[r2SCAN+rVV10] hydroxylated m-HfO2(-111) with terminal and bridging OH coverages of 2.3 and 2.3 nm⁻², surface O atom (bonded to 3 Hf, and to Ta of the adsorbate; 1.3 Å below the adsorbate-free surface's top heavy atom) beside the adsorbed product of the step O-H* + Ta(NtBu)(NEt2)3 → O-Ta(NtBu)(NEt2)2* + HNEt2, θ = 0.76 nm⁻² (remark: the product may have lower forms): shortest bond length O-Hf = 2.18 Å, longest bond length O-Hf = 2.27 Å, bond length O-Ta (to the adsorbate) = 2.16 Å